CaCo2Si2 (I4/mmm), +2.4% biaxial strain in the (001) plane, other dimensions held / hybrid DFT (HSE06) / softest optical mode frequency at q = 0 (negative if unstable): 198.6 cm^-1
MgCd3SeTe2S (Pm) / DFT-PBEsol / softest optical mode frequency at q = 0 (negative if unstable): 27.39 cm^-1
HfIr2Pt (No. 65) / hybrid DFT (HSE06) / V/N: 15.4 A^3/atom
Al3CuP2Se2 (No. 115), +2% (001) biaxial strain, out-of-plane dimension fixed / DFT (r2SCAN) (remark: without LO-TO splitting) / maximum zone-center phonon frequency (no LO-TO splitting): 433 cm^-1
LuNaSSe (No. 166) / DFT-PBEsol / E_form: -1.55 eV atom⁻¹
FInMoO4 (No. 12), -3% uniaxial strain parallel to [001] / DFT-PBEsol / softest optical mode frequency at q = 0 (negative if unstable): 22.94 cm^-1 / direction-averaged optical dielectric constant: 3.067 / directionally averaged long-wavelength refractive index: 1.751
Bi2CaLi2Sr (No. 164) / GW (G0W0@PBEsol) / calculated minimum direct band gap: 1.195 eV
CaIn2Ga2 (P-3m1) / PET-OMAD-S (machine-learned potential) / E_form: -0.23 eV atom⁻¹